DFT results

formula  space group  functional  energy of mixing from In9GaSn2 and In9GaPb2 in the Pmmm structure [meV/atom]
In9GaSnPb  Pmm2  GGA-PBEsol  -0.447